Q: What does r2SCAN meta-GGA give for tetragonal CaGe2MnPt (P4/nmm, #129)?
A: The current spin polarization P (majority minus minority) is 0.0 %, the min. plasma freq. over all directions is 1.48 eV, the max. eigenvalue of the ωp tensor is 4.47 eV, the ρλ is 20.3 10⁻¹⁶ Ω m², the minimum ρλ over the transport axes is 14.6 10⁻¹⁶ Ω m² and the ρ × λ (worst-case axis) is 93.1 10⁻¹⁶ Ω m².